| formula | space group | functional | net spin moment [μ_B/atom] |
|---|---|---|---|
| CrVO4 | Cmmm, orthorhombic | r²SCAN+U | 0.5 |
| ScIr2In | P4/mmm | DFT-PBEsol | 0.0 |
| CaZnSi2 | Cmcm, orthorhombic | DFT (LDA) | 0.0 |
| KLiZn3O4 | Cm | DFT-HSE06 | 0.0 |